{"compound": "ordered Cd₀.₅Zn₀.₅SnO₃", "space_group": "R3", "method": "SevenNet-0 (machine-learned potential)", "remark": "without LO-TO splitting", "highest zone-center phonon frequency [cm-1]": 572}